DFT results

Q: What does HSE06 give for substitutional Pb on the Ti site (Pb<sub>Ti</sub>) (site 3 of 3) in Ti<sub>5</sub>Hf<sub>2</sub>N<sub>7</sub> (R-3m) (20% Pb)?
A: The density of states within about 0.4 eV of the Fermi level is 0.199 states/eV per atom.